{"compound": "amorphous In-Ga-Zn oxide (In:Ga:Zn = 2:3:1)", "system": "Ga atom (with a share of the trapped electrons; neighbours O at 1.86, 1.90 and 1.91 Å; nearest metal In at 2.61 Å; 1.95 Å from the defect) at an O vacancy with one H 4.2 Å away (charge -1; as H on metal; the missing O was bonded to 2 In and 2 Ga; the metals nearest to the vacant site are In at 1.6 Å, Zn at 1.8 Å, Ga at 1.9 Å, Ga at 3.1 Å and Ga at 3.6 Å)", "method": "LAK ΔSCF on r2SCAN geometries", "remark": "not checked against measurements; a learned potential made the glass; it may ionize in a larger cell; metals trap two of the electrons, and in HSE06 such forms are almost never as stable as charge +1; without the cell's charged background, about 0.2 eV higher per unit of positive charge", "Ga 2p XPS binding energy shift vs. the mean over Ga atoms in the defect-free film [eV]": -0.80}
{"compound": "initially bare amorphous Al2O3, after adsorbing 2.7 HBr per nm²", "system": "removal of one surface atom as AlBr3(g), 1.11 nm² cell", "method": "RPBE//r2SCAN+rVV10", "remark": "not checked against measurements; a rebuilt layer, which a real surface needn't reach; an upper bound; one patch of a glass that a learned potential made", "minimum removal energy over the sites sampled, any ligands coming from the surface [eV]": 5.59}
{"compound": "reaction (CH3)2NNH2* → N(CH3)2* + NH2* on Ru(0001) precovered with 1.3 hfac per nm²", "system": "1.59 nm² cell, hfac: hexafluoroacetylacetonate", "method": "RPBE//rev-vdW-DF2", "remark": "any barrier to entering the layer is left out", "E_a,app (from the gas-phase reactant) [eV]": -0.41}
{"compound": "amorphous InZnO_x (In/Zn = 2/1)", "system": "O atom (neighbours Zn at 2.05 Å (which has 5 O), In at 2.13 Å (6 O), In at 2.15 Å (6 O), In at 2.17 Å (6 O)), defect-free, quenched sample 3, 1 eV broadening, energy scale calibrated to ZnO's measured peak", "method": "r2SCAN with half a core hole", "remark": "not checked against measurements; a learned potential made the glass", "O K-edge absorption cross section at the 1st of 3 peaks [Mb]": 0.87, "X-ray absorption cross-section σ at the 2nd of 3 O K-edge peaks [Mb]": 0.88, "O K-edge XAS peak height (absolute cross section, 3rd of 3 peaks) [Mb]": 1.03}